DFT results

Ruddlesden-Popper barium orthostannate, P = 3 GPa by AM05 → me* 0.39 m0
TlCuTiTe3 (space group P21/m) by mBEEF → calculated energy gap 0.25 eV
ordered Bi2Te2Se0.5S0.5 (space group P2/m), uniaxial strain ε = -0.75% along [010] by GW (G0W0@r²SCAN) → calculated energy gap 0.73 eV
TaAg5 (space group P4/mmm) by r²SCAN → E_form 0.15 eV per atom
W5Cu (space group C2/m) by SOGGA11 (remark: doubtful: it includes the strain energy of another functional's geometry) → E_form 0.37 eV per atom
KPrO2 (space group R-3m) by HSE → calculated energy gap 0.00 eV
TiS2 (space group P42/nmc) by HSE06+D3(BJ) → calculated energy gap 1.83 eV [experimental value: TiS2 (CdI2 type, P-3m1): band gap 0.3 eV (single crystal)]
In2LaPt (space group Cmcm) by r²SCAN+SOC → density of states N(E) averaged over approximately EF ± 0.2 eV 0.603 states/eV per atom
ordered PbGe0.25Si1.75 (space group P3m1), fixed Sn4GeSi7 cell by LDA → density of states N(E) averaged over approximately EF ± 0.4 eV 0.280 states/eV per atom
Ge2SnSeTe2 (space group Immm) by GGA-PBEsol (remark: without LO-TO splitting) → top zone-centre optical mode 140 cm⁻¹
Sr4Ca2SnGeSe8 (space group C2/m) by PET-OMat-S (machine-learned potential) (remark: without LO-TO splitting) → top zone-centre optical mode 197 cm⁻¹
TiIr2Ge (space group Fm-3m) by GGA-PBEsol → volume 14.5 Å3/atom
W4Cr3ReSn4 (space group Amm2) by PET-OMat-S (machine-learned potential) → softest optical mode frequency at q = 0 (negative if unstable) 54.13 cm⁻¹
Mo2C (space group I4/mcm) by r²SCAN → mass per unit volume 9.633 g/cm³, mean nearest-neighbour (NN) spacing 2.315 Å, lattice constant a 5.245 Å, cell parameter along the c axis 5.110 Å, mean bond length between the C site and its 10 nearest neighbours 2.363 Å [experimental value: Mo2C (cph (L'_3), P63/mmc): density 9.18 g/cm³ (293 K)]
WSSe (space group P3m1), ordering with P3m1 symmetry, 20% of pairs unlike by rev-vdW-DF2 → energy difference ΔE with respect to the P3m1 arrangement having 13% dissimilar-atom pairs -1.683 meV atom⁻¹
rhombohedral antimony, sheared by +3% between the [11-20] and [0001] axes by rev-vdW-DF2 → energy relative to the unstrained structure 2.818 meV atom⁻¹, shearing stress 1.007 GPa
ordered Zr0.5Ti1.5B (space group P-1) by r²SCAN → volume 14.0 Å3/atom
manganese sulfide (MnS) (space group P42/mnm) by HSE (remark: not the ground state; doubtful) → calculated energy gap 1.76 eV
Sr4CuAg3Zn2 (space group Cm), -1% biaxial strain in the (001) plane by HSE (remark: doubtful) → density of states N(E) averaged over approximately EF ± 0.2 eV 0.448 states/eV per atom
Pt2PdNi3 (space group P2/m) by OFR2 → density of states N(E) averaged over approximately EF ± 0.2 eV 1.337 states/eV per atom, spin polarization near the Fermi level -58.42 %, largest single-site spin moment (m_max) 0.770 μ_B
In2Al5P3As4 (space group R3m), P = 4 GPa by r²SCAN → mh* (harmonic average over directions) 0.297 m0
Au3NbTe4 (space group Ima2) by r²SCAN → mass per unit volume 8.747 g/cm³, mean nearest-neighbour (NN) spacing 2.711 Å, lattice constant a 8.266 Å, b lattice parameter 8.430 Å, cell parameter along the c axis 13.01 Å
ZrPt2Si3 (space group I4/mmm) by r²SCAN → E_form -0.79 eV per atom
C14H4S12 (space group P-1), biaxially strained by -3% in the (001) plane by r²SCAN+D3(BJ) → me* 2.43 m0
NiGaSi2O6 (space group R3), ordering with R3 symmetry, 23% of pairs unlike by r²SCAN → E_form -2.07 eV per atom
In2SnTe (space group I-42d) by GGA-PBEsol → shear modulus (VRH average) 15.54 GPa, aggregate Young's modulus Y (VRH) 40.73 GPa, elastic stiffness constant C11 48.45 GPa, elastic stiffness constant C12 29.90 GPa, elastic stiffness constant C13 28.69 GPa, elastic stiffness constant C33 50.52 GPa
Ti2Pt3S3Se7 (space group P3m1) by r²SCAN+D3(BJ) → density of states N(E) averaged over approximately EF ± 0.4 eV 0.220 states/eV per atom
Ti7Ni (space group Im-3m) by WC → volume 15.6 Å3/atom
Sc4FePt (space group P4/mmm) by GGA-PBEsol → density of states N(E) averaged over approximately EF ± 0.2 eV 0.955 states/eV per atom
ordered Mg0.5Zn0.5CuO2 (space group Pmm2) by rev-vdW-DF2 → volume 11.0 Å3/atom
LiNbCoAl (space group P42/mmc) by MS0 → density of states N(E) averaged over approximately EF ± 0.4 eV 0.382 states/eV per atom, spin polarization near the Fermi level -15.04 %, largest single-site spin moment (m_max) 1.260 μ_B
Tl2FeSnTe4 (space group I-42m) by HSE → magnetic moment per atom 0.00 μB/atom